DFT results

| crystal | symmetry | method | result |
|---|---|---|---|
| EuCo2As2 | I4/mmm | r²SCAN | unsigned quadrupole coupling constant (QCC) of Co 26.4 MHz; maximum cobalt nuclear quadrupole resonance (NQR) frequency 5.65 MHz; arsenic electric field gradient (V_zz) 12.3 ×10²¹ V/m²; arsenic electric field gradient (EFG) asymmetry parameter 0.00; unsigned quadrupole coupling constant (QCC) of As 92.6 MHz; maximum arsenic nuclear quadrupole resonance (NQR) frequency 46.3 MHz |
| intermetallic La2MgNi4Sn3 | P-4m2 | r²SCAN | unsigned quadrupole coupling constant (QCC) of Mg 5.50 MHz; maximum magnesium nuclear quadrupole resonance (NQR) frequency 1.65 MHz |
| Ba2NiRhO6 | Fm-3m | r2SCAN+U | unsigned quadrupole coupling constant (QCC) of O 7.02 MHz; maximum oxygen nuclear quadrupole resonance (NQR) frequency 2.11 MHz |
| Ca(NH2SO3)2·4H2O | C2/c | r2SCAN+rVV10 | unsigned quadrupole coupling constant (QCC) of N 4.77 MHz; maximum nitrogen nuclear quadrupole resonance (NQR) frequency 4.10 MHz; sulfur electric field gradient (V_zz) 0.83 ×10²¹ V/m²; sulfur electric field gradient (EFG) asymmetry parameter 0.90; unsigned quadrupole coupling constant (QCC) of S 1.39 MHz; maximum sulfur nuclear quadrupole resonance (NQR) frequency 0.780 MHz |